Computed values

When Be3Cd2Zn2S7 (space group R3m) (on the lattice of Be3Cd2Zn2Se7) is calculated with HSE06, the calculated lowest direct bandgap is 2.601 eV.